- IrRu<sub>3</sub> [P6<sub>3</sub>/mmc, No. 194]: r2SCAN modulus of rigidity (G) 199 GPa, tensile modulus 503 GPa
- Bi<sub>4</sub>Au<sub>2</sub>K (100) [P4<sub>2</sub>/mnm, No. 136], slab: large: RPBE (remark: relaxed again to a volume 9% larger than its try's) adsorption energy of OH calculated with the RPBE functional -0.04 eV, adsorption energy of OOH calculated with the RPBE functional 3.18 eV, E<sub>ads</sub>(OH) − E<sub>ads</sub>(OOH) (RPBE) -3.218 eV
- Ba<sub>2</sub>SrB<sub>2</sub>O<sub>6</sub> [C2/m, No. 12]: r2SCAN net magnetization 0.0 μ_B/atom
- AlZn<sub>2</sub>O<sub>2</sub>N [Cmc2<sub>1</sub>, No. 36]: an optimally tuned hybrid (PBE-based) tuned SR EXX fraction 28.1 %, position variance ⟨r²⟩ − ⟨r⟩² of the tuning Wannier function 1.35 Å²
- Bi<sub>2</sub>PbPo<sub>2</sub>S<sub>2</sub> [R-3m, No. 166]: r2SCAN+rVV10 mean atomic volume 31 Å3/atom
- Lu2CSe [P63/mmc]: r2SCAN modulus of rigidity (G) 85 GPa, tensile modulus 203 GPa
- MoSi2-type Zr2Pd [I4/mmm], (110) surface: RPBE RPBE ΔE<sub>ads</sub>(*C) 0.15 eV
- GaMg<sub>2</sub>AgSe<sub>4</sub> [I-42m, No. 121]: r2SCAN+rVV10 density 4.46 g/cm3, energy above the convex hull of competing phases 17 meV per atom, E<sub>coh</sub> 3.56 eV atom⁻¹
- SnCrO<sub>2</sub> (0001) [R-3m, No. 166]: r2SCAN work function 3.1 eV
- InAu<sub>2</sub>Ge [Pmmn, No. 59]: r2SCAN density 11.60 g/cm3, energy above the convex hull of competing phases 44 meV per atom, density of states at the Fermi energy 0.29 per eV per atom
- PtTe5 [P2/m], (001) surface: RPBE (remark: relaxed again to a volume 10% larger than its try's) RPBE ΔE<sub>ads</sub>(*O) 1.849 eV, adsorption energy of OOH calculated with the RPBE functional 4.47 eV, DFT-RPBE adsorption energy of atomic oxygen minus that of OOH -2.62 eV
- PbFeO<sub>4</sub>B [Pnma, No. 62]: r2SCAN+rVV10 formation energy per atom -1.9 eV atom⁻¹
- Zn<sub>4</sub>CdSe<sub>5</sub> [R3m, No. 160]: r2SCAN+rVV10 modulus of rigidity (G) 25 GPa, tensile modulus 66 GPa
- Ga<sub>2</sub>Ni<sub>6</sub>Y<sub>3</sub> (110) [Im-3m, No. 229]: the study of adsorption in HSE06+D4 (starting from r2SCAN's structures) HSE06-D4 E<sub>ad</sub> of O -2.99 eV, HSE06-D4 E<sub>ad</sub> of N -2.33 eV, nitrogen adsorption energy minus oxygen adsorption energy using HSE06 with the D4 dispersion correction 0.67 eV
- Cu16Zn8TiSi7S32 [Cm], no spin: r2SCANh mean atomic volume 18 Å3/atom
- Sr2Ca2P3 [C2/m]: r2SCAN+rVV10 K<sub>0</sub> 45 GPa
- ZrTaZn6 [P4/mmm]: r2SCAN minimum site-exchange energy of two unlike atoms 0.04 eV
- Ti<sub>4</sub>CO<sub>5</sub> [C2, No. 5]: r2SCAN mean atomic volume 11 Å3/atom
- InSb<sub>2</sub>Te [P4/mmm, No. 123]: r2SCAN+rVV10 formation energy per atom -0.1 eV atom⁻¹
- Ba15CaCu16O24 [Cm]: r2SCAN modulus of rigidity (G) 18 GPa, tensile modulus 48 GPa
- MoPt2-type Pt<sub>2</sub>W: PBEsol mean atomic volume 15 Å3/atom
- NiZr<sub>5</sub>Sb<sub>3</sub> (0001) [P6<sub>3</sub>/mcm, No. 193], spin-restricted: PBEsol work function 3.4 eV
- Sn<sub>15</sub>GaBi<sub>16</sub>O<sub>56</sub> [P-1, No. 2]: r2SCAN formation energy per atom -1.6 eV atom⁻¹
- Sc<sub>5</sub>SiSe<sub>5</sub> (001) [C2/m, No. 12]: r2SCAN work function 4.4 eV
- BiAg<sub>2</sub>CsS<sub>3</sub> [P2<sub>1</sub>/c, No. 14]: r2SCAN K<sub>0</sub> 27 GPa
- Nb<sub>2</sub>C [P-3m1, No. 164]: r2SCAN+D4 modulus of rigidity (G) 96 GPa, tensile modulus 252 GPa
- W<sub>2</sub>AuTmO<sub>8</sub> [P2/c, No. 13]: r2SCAN (remark: 4f moments left out) net magnetization 0.0 μ_B/atom
- Ca3MgFe2(CO3)6 [P-1]: r2SCAN+U mean atomic volume 11 Å3/atom
- HfMg<sub>4</sub>N<sub>4</sub> [P-1, No. 2], neutral V<sub>N</sub>: r2SCAN (remark: unsure) change in net spin moment caused by a single vacancy 0.00 μB
- VZn<sub>2</sub>BiO<sub>6</sub> [P-1, No. 2]: PBEsol with ACBN0's U's ⟨U_p⟩ (ACBN0, most electronegative anion) 6.4 eV
- As<sub>2</sub>Te<sub>2</sub>S [R-3m, No. 166], Pb<sub>As</sub>: a hydrogen-like model (on r2SCAN+rVV10's band mass) (remark: a hydrogen-like estimate) HSE06 acceptor ionisation energy of the defect, measured from the top of the valence band 0.00 eV, distance of the deepest charge transition level from the closer band edge, calculated with HSE06 0.00 eV
- B2 BaS (221): r2SCAN+rVV10 (remark: perhaps lowered by a distortion) γ<sub>surf</sub> 0.7 J/m²